Crystal; System; Theory; Remark; ΔE_elec (doublet − quartet) [eV]
gaseous Co(NH2)⁻; quartet, anion of: amidocobalt; B2GP-PLYP-D3(BJ)//ωB97X-D3(BJ); the doublet is spin-contaminated, so the true gap may differ much; 0.11
gaseous Fe(NO); name: nitrosyliron; B2GP-PLYP-D3(BJ)//ωB97X-D3(BJ); "the doublet is spin-contaminated, so the true gap may differ much; a ground state's spin is unsure"; 0.19
gaseous NiCl(OH)⁺; quartet, cation of: chloro(hydroxo)nickel; r2SCAN-D4//ωB97X-D3(BJ); the doublet is spin-contaminated, so the true gap may differ much; 0.45
gaseous RuF(NH2)⁺; quartet, cation of: amidofluororuthenium; PBE0-D3(BJ)//ωB97X-D3(BJ); the doublet is spin-contaminated, so the true gap may differ much; 0.33
gaseous NbOCl⁻; quartet, anion of: chlorooxoniobium; r2SCAN-D4//ωB97X-D3(BJ); the doublet is spin-contaminated, so the true gap may differ much; 0.35
gaseous ReO(NH2)⁺; quartet, cation of: amidooxorhenium; ωB97M-V//ωB97X-D3(BJ); -; 0.36
gaseous Fe(PF3)⁻; quartet, anion of: (trifluorophosphine)iron; ωB97M-V//ωB97X-D3(BJ); the doublet is spin-contaminated, so the true gap may differ much; 0.46
gaseous Co(NMe2)⁺; quartet, cation of: (dimethylamido)cobalt; PBE0-D3(BJ)//ωB97X-D3(BJ); the doublet is spin-contaminated, so the true gap may differ much; 0.31
gaseous NiO⁺; quartet, cation of: nickel monoxide; ωB97M-V//ωB97X-D3(BJ); the doublet is spin-contaminated, so the true gap may differ much; 0.42